Computed values

According to r2SCAN, Tm9Fe10Ge10 (Immm) has a states at the Fermi level per eV per atom of its element (Tm 5d) of 0.44, a states at the Fermi level per eV per atom of its element (Fe 3d) of 0.70, a states at the Fermi level per eV per atom of its element (Ge 4s) of 0.013 and a states at the Fermi level per eV per atom of its element (Ge 4p) of 0.17.

According to r²SCAN+rVV10, HgIn2Se3 (C2/m) has an energy above hull of 56 meV/atom, a cohesive energy of 2.86 eV/atom, a density of 5.91 g/cm³ and a formation energy with spin-orbit coupling of -0.507 eV/atom.

At the r²SCAN + SOC level, CsOsO3N (Pnma) shows a valence spin splitting of 0.00 meV, a valence spin splitting coefficient α of 0.00 eV Å, a conduction spin splitting of 0.00 meV and a conduction spin splitting coefficient α of 0.00 eV Å.

At the r²SCAN+rVV10 level, NaCrGeS3 (P21/m) shows a Neel temperature of 52 K, a mean field temperature of 136 K, a Curie Weiss temperature of 20 K, a magnon bandwidth of 34 meV and a fastest magnon speed of 7.0 km/s.

At the r2SCAN level, Ti13Se24 (P-1) shows a states at the Fermi level per eV per atom of its element (Ti 3d) of 0.96 and a states at the Fermi level per eV per atom of its element (Se 4p) of 0.089.

At the r²SCAN+rVV10 level, Cs3KMo2S8 (P-3m1) shows a mean Bader charge (Cs) of 0.85 e, a mean Bader charge (K) of 0.81 e, a mean Bader charge (Mo) of 1.66 e and a mean Bader charge (S) of -0.83 e.

At the r²SCAN+U level, Mg6FeVO8 (Cmmm) shows an elastic constant (C11) of 344 GPa, an elastic constant (C12) of 77.7 GPa, an elastic constant (C13) of 93.0 GPa, an elastic constant (C22) of 348 GPa, an elastic constant (C23) of 94.6 GPa and an elastic constant (C33) of 316 GPa.

According to r²SCAN+rVV10, the 121Sb Mössbauer spectrum of La6SiSb2S3 (C2/m) has an isomer shift against InSb (Sb) of 1.12 mm/s, a quadrupole coupling (Sb) of -0.86 mm/s, a field gradient Vzz (Sb) of 1.96 ×10²¹ V/m² and a field gradient's asymmetry (Sb) of 0.66.

According to r2SCAN, Rb3NaBe2F8 (P-3m1) has a field gradient Vzz (Na) of -0.124 ×10²¹ V/m², a field gradient's asymmetry (Na) of 0.00, a quadrupole coupling size (Na) of 0.312 MHz, a highest NQR line (Na) of 0.156 MHz, a field gradient Vzz (Be) of -0.20 ×10²¹ V/m² and a field gradient's asymmetry (Be) of 0.00.

According to r2SCAN, Sc2Pt3Si5 (Ibam) has a mean Bader basin volume (Sc) of 11.6 Å³, a mean Bader basin volume (Pt) of 25.0 Å³ and a mean Bader basin volume (Si) of 12.7 Å³.

At the r²SCAN+rVV10 level, the 155Gd Mössbauer spectrum of FrGdMnSe3 (Cmcm) shows an isomer shift against a source in SmPd3 (Gd) of 0.52 mm/s, a quadrupole coupling (Gd) of 2.73 mm/s, a field gradient Vzz (Gd) of 6.19 ×10²¹ V/m² and a field gradient's asymmetry (Gd) of 0.47.

According to r2SCAN, LaNiSi3 (I4mm) (remark: metallic, and in good metals electrons carry most of the heat) has a bulk over shear modulus of 1.57, a longitudinal sound speed of 6.19 km/s, a transverse sound speed of 3.63 km/s, a mean sound speed of 4.03 km/s, a Debye temperature of 467 K and a minimum lattice thermal conductivity of 1.1 W/(m K).